Within r²SCAN+rVV10, HoErWB6 (P6mm) is found to have a ρ_calc of 10.33 g/cm³, an energy above the lowest-energy combination of other phases of 72 meV per atom and a total density of states (TDOS) at EF of 0.13 per eV per atom.
Within r²SCAN, Mg2AsN3 (Cmc21) is found to have a ρ_calc of 3.83 g/cm³, an energy above the lowest-energy combination of other phases of -139 meV per atom and a cohesive energy of 4.10 eV per atom.